Computed values

When a (210) slab of MoSiZr [#62] is calculated with DFT-LDA, the WF is 4.57 eV.
We ran r2SCAN meta-GGA on a (010) slab of GdPd5 [#65] and found that its WF is 4.93 eV.
We ran r2SCAN meta-GGA on the (11-21) surface of ScNi5 [P6/mmm] and found that its WF is 4.44 eV.
We ran r2SCAN meta-GGA on a (20-21) slab of CoRe3 [#194] and found that its WF is 5.07 eV.